DFT results

With r2SCAN meta-GGA, we obtain for tetragonal SrCaMo2O8 in I-4 an average electron effective mass of 2.73 mₑ. With DFT-LDA, we obtain for monoclinic LaYTa2O8 in C2 an average electron effective mass of 1.21 mₑ. With GGA-PBEsol, we obtain for Zn2GaPN4 in I-4 an average electron effective mass of 0.30 mₑ. With HSE06 hybrid DFT, we obtain for monoclinic Cu2HgSiSe3S in Cm an average electron effective mass of 0.14 mₑ.